Task: estimate the DFT-r2SCAN result for SrBi3 (space group No. 139) (wavelength: 555, thickness: 10).
Answer: lowest plasma energy Ep over electric-field directions 4.81 eV, intermediate-to-maximum principal plasma frequency ratio 1, reflectance at 555 nm 68 %, −Re(ε)/Im(ε) at a wavelength of 555 nm 0.70, CIE L* 87 and red–green coordinate a* 1

Q: What does DFT-r2SCAN give for CaCd3 (space group No. 221)?
A: The crystal density is 6.37 g/cm^3, the E_hull (compound itself excluded from the hull) is 75 meV atom⁻¹, the cohesive energy per atom is 1.56 eV per atom and the DOS at EF is 0.50 per eV per atom.

Task: estimate the the learned potential PET-MAD, at its own relaxed structure and not DFT's result for Th2Pd2P (space group No. 139).
Answer: volume after relaxation with a machine learning potential 22.63 Å³ per atom, formation energy from a machine learning potential at its own optimized geometries -1.241 eV per atom and MLIP energy above competing phases (MLIP-relaxed structures) 13 meV atom⁻¹

Task: estimate the HSE06+D3 result for ZrICl (space group P21/m).
Answer: heat of formation -1.41 eV per atom